First-principles data

* amorphous SiO₂ surface with 4.1 OH groups per nm², band of the bend of CH bonded to two C and Hf (the 2nd highest in wavenumber of 6 such; one mode per cell) at the reacting site after the step O-H* + (O)2Hf(C5H5)(NMe2)* → (O)3Hf(C5H5)* + HNMe2 (earlier: HfCp(NMe2)3 binds at O-H and loses NMe2 as HNMe2, then the grafted group loses NMe2 as HNMe2 to another O-H), 1.5 nm² surface cell: GGA-PBEsol (remark: not checked against measurements; one small patch, and a learned potential made the glass; the product may have lower forms; rough, from few k-points) IR band intensity per simulation cell (sum over both field directions parallel to the surface) 0.2 km/mol